Computed values

ScZrTi2As2 [I4mm]
functional: LAK
remark: doubtful: it includes the strain energy of another functional's geometry
energy of formation: -0.97 eV per atom

ordered MgIn0.75Ga0.25 [#123]
functional: r2SCAN+rVV10
remark: doubtful: it includes the strain energy of another functional's geometry
energy of formation: -0.14 eV per atom

Ag4CuCd [#12]
functional: PET-MAD-S 1.6 (machine-learned potential)
energy of formation: 0.05 eV per atom

RhEuSi [#129]
functional: GGA-PBEsol
energy of formation: -0.93 eV per atom